ScTaGe<sub>4</sub> in F222 was studied in MACE-MPA-0 (machine-learned potential), where its energy of formation equals -0.35 eV/atom.
A substitutional zinc impurity at the aluminum site in TaOs<sub>2</sub>Al in Fm-3m (1 out of 8) was studied in GGA-PBE (remark: doubtful: the average over energy may be far from the value at the Fermi level itself, and can even change the other way), where its density of states within about 0.4 eV of the Fermi level equals 0.149 states/eV per atom.